When the (10-11) surface of Y3Pd3Ag2 in P63/mcm (8.8 Å film) is calculated with HSE06, the density of states within about 0.2 eV of the Fermi level is 0.487 states/eV per atom.

We ran PBEsol on Pb at a substitutional site in hexagonal close-packed Al (1 out of 48) and found that its density of states within about 0.4 eV of the Fermi level is 0.451 states/eV per atom.

We ran PBEsol on a (100)-oriented surface of FePtNi₂ in I-4m2 (3.6 Å thick film) and found that its density of states within about 0.2 eV of the Fermi level is 1.133 states/eV per atom, its spin polarisation near the Fermi level is -64.76 % and its largest spin moment on one atom is 3.091 μB.

We ran LDA on MgNi₅P₂ in Immm and found that its density of states within about 0.4 eV of the Fermi level is 0.567 states/eV per atom.

We ran PBEsol on ScCo₂ZnGe₂ in P-3m1 and found that its elastic constant C33 is 173.2 GPa, its elastic constant C44 is 66.24 GPa, its Poisson's ratio (Hill average) is 0.305, its longitudinal speed of sound in a polycrystal is 5.371 km/s, its transverse speed of sound in a polycrystal is 2.843 km/s and its elastic Debye temperature is 392.4 K.

When marcasite-type RuN₂ is calculated with PBEsol+DMFT, the largest lasting moment of a d shell in the paramagnet is 0.144 μB and the largest instantaneous moment of a d shell is 1.467 μB.

When a (11-20)-oriented surface of Si₃C in P-6m2 (6.8 Å thick film) is calculated with PBEsol, the ionization energy is 4.86 eV.

When a neutral Ir-on-Zn antisite in Ir₂ZnGa in P4/mmm (32 atoms/cell) is calculated with PBEsol, the density of states within about 0.4 eV of the Fermi level is 0.372 states/eV per atom.

We ran HSE06 on a neutral Sb vacancy defect (site 3 of 3) in CdSb₆S₈I₄ in P-1 (38-atom host supercell, chemical potentials taken from the elemental phases) (remark: doubtful: it includes the strain energy of another functional's geometry) and found that its formation energy is 3.71 eV.

When a (010)-oriented surface of V₅Ir in Cmmm (6.2 Å thick film) is calculated with r²SCAN+SOC, the density of states within about 0.2 eV of the Fermi level is 1.309 states/eV per atom.

We ran MACE-MPA-0 (machine-learned potential) on BaAgSbSe₃ in P2₁/m and found that its shear modulus (Hill average) is 15.16 GPa, its Young's modulus (Hill average) is 39.02 GPa, its Poisson's ratio (Hill average) is 0.287, its longitudinal speed of sound in a polycrystal is 2.986 km/s, its transverse speed of sound in a polycrystal is 1.632 km/s and its elastic Debye temperature is 175.7 K.

We ran LDA on a 2D slab of Mn₂NiO₈ in P-3 (thickness 1 layer) and found that its electron affinity is 7.42 eV.